Simulation summary

When H2O adsorbed on bare 4H-SiC(11-20) (coverage 0.93 per nm², reacted: split into OH (on Si) and H (on C), 1 O-H bond opened) is calculated with r2SCAN+rVV10, the shortest O_ads–Si_surf bond distance is 1.65 Å and the shortest H_ads–C_surf bond distance is 1.09 Å.